First-principles data

Crystal  Symmetry  Case  Functional  Remark  Result
diamond cubic Si  Fd-3m  C on Si's site next to interstitial N, charge 0, spin 1/2, about C1 symmetry, nucleus: Si with 4 Si at 2.35 to 2.37 Å, 5.09 Å from the atom with the most spin  r2SCAN on HSE06 geometries  -  N↑ − N↓ in the atom's Voronoi cell 0.019 electrons
O diffusing through the bulk of bcc Mo  -  -  r2SCAN  this method missed its lab check  energy penalty for substitutional occupancy by O relative to its most stable state there 0.30 eV; energy of the O interstitial relative to the lowest-energy O configuration there 0.00 eV